DFT results

[RPBE] grain boundary diffusion of Cl along the Σ5 (210)[001] symmetric tilt grain boundary in fcc Ag (remark: the same calculation in r2SCAN missed its lab check; may depend on the cell's width): migration energy of the Cl interstitial or interstitialcy along [1-20] = 0.37 eV